Calculated properties

Calculations on tetragonal Hf2PdSb3 (P-4m2, no. 115) (geometry optimized at the r²SCAN level) with LAK + Boltzmann transport with a constant relaxation time (remark: the same calculation in r2SCAN missed its lab check on Hall coefficients for a constant mean free path; so anisotropic that a polycrystal's value can lie far from the mean) yield an initial slope dρ_H/dB of the ordinary Hall resistivity for B ∥ a at 295 K (negative if electron-like) of 6.05 ×10⁻¹⁰ m³/C, an ordinary Hall coefficient R_0 in the low-field limit (T = 295 K, H ∥ c, negative for electrons) of -1.18 ×10⁻¹⁰ m³/C and a direction-averaged ordinary low-field Hall coefficient R_H at 295 K (negative for electrons) of 3.64 ×10⁻¹⁰ m³/C.